compound	space group	system	theory	E_ads(O) from RPBE [eV]
dicobalt germanide (Co2Ge)	Pnma, orthorhombic	(013) surface, slab: large	RPBE	0.208
(110)-oriented beta-nickel monoaluminide surface	-	-	RPBE	-0.38
(101)-oriented YRhGe surface	Pnma, orthorhombic	-	RPBE	-1.555
(110)-oriented CsCl-type iron rhodium surface	-	-	RPBE	-0.071